compound; case; theory; remark; substitution energy (Ir taken from solid Ir, Ti returned to solid Ti) [eV]
Ir in place of one Ti atom 4.6 Å below the Si/Ti-terminated C54-TiSi2(131) surface; axes a < b < c; BEEF-vdW on rescaled rev-vdW-DF2 geometries; the same calculation in rev-vdW-DF2 missed its lab check on pure metals; 0.43